First-principles data

formula & case & method & remark & result \\
\hline
rupture of the Si–N linkage of Si(NH₂)(OH)₂–NH₂ (a molecular model of silicon nitride) on reaction with the F⁻ ion in water & 3 extra explicit H2O, [etchant] = 1 M, associative pathway & PBE0-D3(BJ)/SMD//B3LYP-D4 & this method missed its lab check; the change with temperature is unreliable; ωB97M-V's Si-N barriers are far below those from measured etch rates & log10 of the Eyring rate constant per bond (s⁻¹) at 80 °C and 1 M etchant 2.4 \\
the aqueous cleavage of the Hf-O bond of HfF3-OSi(OH)3 (a cluster model of a silicate of Hf) by H2O2 (keeping its O-O bond) & 3 further explicit waters, etchant at 1 mol/L, a path on which the metal first binds the new group & PBE0-D3(BJ)/SMD//B3LYP-D4 & this method missed its lab check; the change with temperature is unreliable; the metal has fewer neighbors than in many solids, so may react far more easily than its film; the metal may hold too few waters; ωB97M-V's barriers on metals are below measured ones; forms with a further bridge, which can be much lower, were left out & log10 of the Eyring rate constant per bond (s⁻¹) at 80 °C and 1 M etchant 4.1 \\
the aqueous cleavage of the Si-N bond of Si(OH)3-NH2 (a cluster model of silicon nitride) by F⁻ & 4 further explicit waters, etchant at 1 mol/L, associative path & DLPNO-CCSD(T)/CBS//B3LYP-D4 plus ωB97M-V/SMD solvation & this method missed its lab check; the change with temperature is unreliable; ωB97M-V's Si-N barriers are far below those from measured etch rates & log10 of the Eyring rate constant per bond (s⁻¹) at 80 °C and 1 M etchant 4.7 \\
the aqueous cleavage of the Si-O bond of Si(OH)3-OSi(OH)3 (a cluster model of SiO2) by water (helped by H2PO4⁻) & 3 further explicit waters, etchant at 1 mol/L, associative path & r2SCAN-D4/SMD//B3LYP-D4 & this method missed its lab check; the change with temperature is unreliable & log10 of the Eyring rate constant per bond (s⁻¹) at 80 °C and 1 M etchant 2.6; log10 of the Eyring rate constant per bond (s⁻¹) at 160 °C and 1 M etchant 4.3 \\
hydrolysis of Si(OSiH₃)₃–OH (a cluster mimicking SiO₂) at the Si–O bond promoted by H₃PO₄(aq) & 3 extra explicit H2O, [etchant] = 1 M, associative pathway & LC-ωPBE-D3(BJ)/SMD//B3LYP-D4 & this method missed its lab check; the change with temperature is unreliable & log10 of the Eyring rate constant per bond (s⁻¹) at 80 °C and 1 M etchant 0.1; log10 of the Eyring rate constant per bond (s⁻¹) at 160 °C and 1 M etchant 0.4 \\
B–F cleavage of [B(OH)₂F-F]⁻(aq) by OH⁻(aq) & 3 additional explicit water molecules, 1 M etchant, dissociative pathway & DLPNO-CCSD(T)/CBS//B3LYP-D4 plus ωB97M-V/SMD solvation & this method missed its lab check; the change with temperature is unreliable; continuum solvation is poor at so high a charge & log10 of the Eyring rate constant per bond (s⁻¹) at 80 °C and 1 M etchant -1.3 \\
Si–N bond rupture upon H₂SO₄ attack on the silicon nitride model compound Si(NH₂)₃-N(SiH₃)₂ in aqueous media & reactants plus 3 explicit H2O, preformed etchant complex conc. 1 M, associative mechanism & r2SCAN-D4/SMD//B3LYP-D4 & this method missed its lab check; the change with temperature is unreliable; probably overstates the barrier, as another protonated group would leave first; ωB97M-V's Si-N barriers are far below those from measured etch rates & base-10 logarithm of the per-bond Eyring rate in s⁻¹ at 80 °C and a pre-associated etchant concentration of 1 mol L⁻¹ 2.0; base-10 logarithm of the per-bond Eyring rate in s⁻¹ at 160 °C and a pre-associated etchant concentration of 1 mol L⁻¹ 3.8 \\
H₂O₂ oxidation of the Si–H bond of the Si model cluster Si(SiH₃)F₂–H in water & 3 more waters included explicitly, 1 mol dm⁻³ etchant, oxidation proceeds stepwise & r2SCAN-D4/SMD//B3LYP-D4 & this method missed its lab check; the change with temperature is unreliable & log10 of the Eyring rate constant per bond (s⁻¹) at 80 °C and 1 M etchant 6.5 \\
aqueous cleavage of the Si-As bond of Si(OH)3-AsH2 (a cluster model of arsenic-doped silicon) by OH⁻ & 3 extra explicit H2O, [etchant] = 1 M, associative pathway & PBE0-D3(BJ)/SMD//B3LYP-D4 & this method missed its lab check; the change with temperature is unreliable & log10 of the Eyring rate constant per bond (s⁻¹) at 80 °C and 1 M etchant 3.5 \\
the aqueous cleavage of the Si-O bond of SiF-O at a corner of the cage Si4O6, whose other corners bear H (a cluster model of SiO2) by HF2⁻ & 3 further explicit waters, etchant at 1 mol/L, associative path & LC-ωPBE-D3(BJ)/SMD//B3LYP-D4 & this method missed its lab check; the change with temperature is unreliable & log10 of the Eyring rate constant per bond (s⁻¹) at 80 °C and 1 M etchant 5.6 \\
aqueous-phase peroxyacetic acid oxidation of the Si-H bond in a Si(GeH₃)₃-H cluster representing SiGe & 3 extra explicit waters, c(etchant) = 1 mol/L, oxidation in one step & r2SCAN-D4/SMD//B3LYP-D4 & this method missed its lab check; the change with temperature is unreliable; B3LYP-D4 and ωB97M-V disagree, so the saddle may be misplaced & log10 of the Eyring rate constant per bond (s⁻¹) at 80 °C and 1 M etchant 0.4 \\
H₃O⁺-assisted hydrolysis of GaCl₂(H₂O)–PH₂ (a cluster mimicking GaP) at the Ga–P bond in water & reactants plus 3 explicit H2O, etchant conc. 1 M, hydrolysis route & r2SCAN-D4/SMD//B3LYP-D4 & this method missed its lab check; the change with temperature is unreliable; the metal has fewer neighbors than in many solids, so may react far more easily than its film; the metal may hold too few waters; ωB97M-V's barriers on metals are below measured ones & log10 of the Eyring rate constant per bond (s⁻¹) at 80 °C and 1 M etchant 4.8; log10 of the Eyring rate constant per bond (s⁻¹) at 160 °C and 1 M etchant 4.3 \\
the aqueous cleavage of the Si-Si bond of Si(SiH3)(PH2)(OH)-SiH3 (a cluster model of silicon with phosphorus) by HF & 3 further explicit waters, etchant at 1 mol/L, associative path & r2SCAN-D4/SMD//B3LYP-D4 & this method missed its lab check; the change with temperature is unreliable & log10 of the Eyring rate constant per bond (s⁻¹) at 80 °C and 1 M etchant -2.4 \\
aqueous cleavage of the Si-O bond of Si(OSi(OH)3)(OH)2-OSi(OH)3 (a cluster model of SiO2) by HF with H3O⁺ & reactants plus 3 explicit H2O, preformed etchant complex conc. 1 M, associative mechanism & PBE0-D3(BJ)/SMD//B3LYP-D4 & this method missed its lab check; the change with temperature is unreliable & base-10 logarithm of the per-bond Eyring rate in s⁻¹ at 80 °C and a pre-associated etchant concentration of 1 mol L⁻¹ 3.0 \\
the aqueous cleavage of the Si-H bond of Si(SiH3)2(OH)-H (a cluster model of silicon) by OH⁻ & 3 further explicit waters, etchant at 1 mol/L, associative path & ωB97M-V/C-PCM//B3LYP-D4 & this method missed its lab check; the change with temperature is unreliable & log10 of the Eyring rate constant per bond (s⁻¹) at 80 °C and 1 M etchant 5.3 \\
aqueous Si(OSiH₃)₃-OH + HF + H₃O⁺ reaction (Si–O cleavage, SiO₂ cluster model) & reactants plus 3 explicit H2O, preformed etchant complex conc. 1 M, associative mechanism & LC-ωPBE-D3(BJ)/SMD//B3LYP-D4 & this method missed its lab check; the change with temperature is unreliable & base-10 logarithm of the per-bond Eyring rate in s⁻¹ at 80 °C and a pre-associated etchant concentration of 1 mol L⁻¹ -0.4 \\
the aqueous cleavage of the Si-O bond of Si(OH)F2-OSiH3 (a cluster model of SiO2) by water (helped by H2SO4) & 3 further explicit waters, etchant at 1 mol/L, its parts already together, associative path & LC-ωPBE-D3(BJ)/SMD//B3LYP-D4 & this method missed its lab check; the change with temperature is unreliable & base-10 logarithm of the per-bond Eyring rate in s⁻¹ at 80 °C and a pre-associated etchant concentration of 1 mol L⁻¹ 2.9; base-10 logarithm of the per-bond Eyring rate in s⁻¹ at 160 °C and a pre-associated etchant concentration of 1 mol L⁻¹ 3.0 \\
aqueous cleavage of the Hf-O bond of Hf(OH)3-OZr(OH)3 (a cluster model of doped or mixed HfO2) by HF2⁻ & 3 additional explicit water molecules, 1 M etchant, pathway in which the metal first binds the incoming group & PBE0-D3(BJ)/SMD//B3LYP-D4 & this method missed its lab check; the change with temperature is unreliable; the metal has fewer neighbors than in many solids, so may react far more easily than its film; the metal may hold too few waters; ωB97M-V's barriers on metals are below measured ones; forms with a further bridge, which can be much lower, were left out & log10 of the Eyring rate constant per bond (s⁻¹) at 80 °C and 1 M etchant 4.8 \\
the aqueous cleavage of the Ge-S bond of Ge(OH)3-SGeH3 (a cluster model of sulfur-passivated germanium) by acid hydrolysis with H3O⁺ & 3 further explicit waters, etchant at 1 mol/L, associative path & r2SCAN-D4/SMD//B3LYP-D4 & this method missed its lab check; the change with temperature is unreliable; probably too high, as the hydronium must stay beside the bond & log10 of the Eyring rate constant per bond (s⁻¹) at 80 °C and 1 M etchant -2.0; log10 of the Eyring rate constant per bond (s⁻¹) at 160 °C and 1 M etchant -1.2 \\
oxidation by aqueous H₂O₂ of the Si–Si bond in silicon modeled as a SiH₂(OH)–Si(OH)₃ cluster & 3 more waters included explicitly, 1 mol dm⁻³ etchant, oxidation proceeds stepwise & ωB97M-V/C-PCM//B3LYP-D4 & this method missed its lab check; the change with temperature is unreliable & log10 of the Eyring rate constant per bond (s⁻¹) at 80 °C and 1 M etchant -1.6 \\
H₃PO₄ attack on SiF₃-OB(OH)₃⁻, a cluster representing borosilicate glass, with Si–O bond breaking in aqueous medium & 3 extra explicit H2O, [etchant] = 1 M, associative pathway & PBE0-D3(BJ)/SMD//B3LYP-D4 & this method missed its lab check; the change with temperature is unreliable & log10 of the Eyring rate constant per bond (s⁻¹) at 80 °C and 1 M etchant 8.0; log10 of the Eyring rate constant per bond (s⁻¹) at 160 °C and 1 M etchant 6.7 \\
aqueous cleavage of the Sb-O bond of Sb(OH)2-OSb(OH)2 (a cluster model of the native oxide of a III-V compound of Sb) by water & associative pathway in pure water, 3 extra explicit H2O & LC-ωPBE-D3(BJ)/SMD//B3LYP-D4 & this method missed its lab check; the change with temperature is unreliable & log10 of the pseudo-first-order Eyring rate constant per bond in s⁻¹ at 80 °C in pure water 0.5; log10 of the pseudo-first-order Eyring rate constant per bond in s⁻¹ at 160 °C in pure water 1.0 \\
Si–C bond cleavage in the SiC or SiCO cluster model Si(OH)₃-CH₂SiH₃ by HF in aqueous solution & 3 additional explicit water molecules, 1 M etchant, dissociative pathway & LC-ωPBE-D3(BJ)/SMD//B3LYP-D4 & this method missed its lab check; the change with temperature is unreliable & log10 of the Eyring rate constant per bond (s⁻¹) at 80 °C and 1 M etchant -12.0 \\
H₃O⁺-assisted hydrolysis of Si(NH₂)₃–NHBH₂ (a cluster mimicking SiBN) at the Si–N bond in water & 3 extra explicit H2O, [etchant] = 1 M, associative pathway & PBE0-D3(BJ)/SMD//B3LYP-D4 & this method missed its lab check; the change with temperature is unreliable; probably overstates the barrier, as another protonated group would leave first; ωB97M-V's Si-N barriers are far below those from measured etch rates & log10 of the Eyring rate constant per bond (s⁻¹) at 80 °C and 1 M etchant -4.1; log10 of the Eyring rate constant per bond (s⁻¹) at 160 °C and 1 M etchant -1.0 \\
wet-etch step in which aqueous F⁻ breaks the Si-Br bond of SiH₂(SiH₃)-Br (a model cluster for silicon previously etched with a halogen) & 3 extra explicit H2O, [etchant] = 1 M, associative pathway & PBE0-D3(BJ)/SMD//B3LYP-D4 & this method missed its lab check; the change with temperature is unreliable; rough, as its top isn't a saddle & log10 of the Eyring rate constant per bond (s⁻¹) at 80 °C and 1 M etchant 6.4 \\
HF-induced Ge-Ge cleavage of the SiGe model cluster Ge(GeH₃)(SiH₃)(OH)-GeH₃ in water & microsolvated by 3 additional H2O, c(etchant) = 1 mol/L, direct path without an adduct & PBE0-D3(BJ)/SMD//B3LYP-D4 & this method missed its lab check; the change with temperature is unreliable; ωB97M-V's barriers for Ge and SiGe are far above those from measured etch rates & log10 of the Eyring rate constant per bond (s⁻¹) at 80 °C and 1 M etchant -8.5 \\
Ge-H bond cleavage in GeH(SiH₃)F-H (SiGe cluster model) by aqueous OH⁻ & 3 extra explicit H2O, [etchant] = 1 M, associative pathway & LC-ωPBE-D3(BJ)/SMD//B3LYP-D4 & this method missed its lab check; the change with temperature is unreliable; ωB97M-V's barriers for Ge and SiGe are far above those from measured etch rates & log10 of the Eyring rate constant per bond (s⁻¹) at 80 °C and 1 M etchant -3.0 \\
HF attack on cluster-modeled low-k organosilicate (SiF₃-CH₃) in water with Si-C bond rupture & 6 extra explicit H2O, [etchant] = 1 M, associative pathway & ωB97M-V/C-PCM//B3LYP-D4 & this method missed its lab check; the change with temperature is unreliable & log10 of the Eyring rate constant per bond (s⁻¹) at 80 °C and 1 M etchant -11.8 \\
Ge(GeH₃)F₂–H + HF reaction in water (Ge–H cleavage, germanium cluster model) & 3 extra explicit H2O, [etchant] = 1 M, associative pathway & r2SCAN-D4/SMD//B3LYP-D4 & this method missed its lab check; the change with temperature is unreliable; ωB97M-V's barriers for Ge and SiGe are far above those from measured etch rates & log10 of the Eyring rate constant per bond (s⁻¹) at 80 °C and 1 M etchant -1.9 \\
B-O bond breaking by HF₂⁻(aq) in B₂O₃ modeled as a B(OH)₂-OB(OH)₂ cluster & 3 extra explicit H2O, [etchant] = 1 M, associative pathway & r2SCAN-D4/SMD//B3LYP-D4 & this method missed its lab check; the change with temperature is unreliable & log10 of the Eyring rate constant per bond (s⁻¹) at 80 °C and 1 M etchant 6.1 \\
aqueous oxidation of the Si-H bond of Si(SiH3)(NH2)(OH)-H (a cluster model of silicon with nitrogen) by H2O2 & 3 more waters included explicitly, 1 mol dm⁻³ etchant, oxidation proceeds stepwise & r2SCAN-D4/SMD//B3LYP-D4 & this method missed its lab check; the change with temperature is unreliable; probably overstates the barrier, as another protonated group would leave first & log10 of the Eyring rate constant per bond (s⁻¹) at 80 °C and 1 M etchant 5.1 \\
hydrolytic Si–O cleavage facilitated by aqueous ethylenediamine in a Si(OSiH₃)(OH)₂-OSiH₃ cluster representing SiO₂ & 3 extra explicit H2O, [etchant] = 1 M, associative pathway & LC-ωPBE-D3(BJ)/SMD//B3LYP-D4 & this method missed its lab check; the change with temperature is unreliable & log10 of the Eyring rate constant per bond (s⁻¹) at 80 °C and 1 M etchant 3.2 \\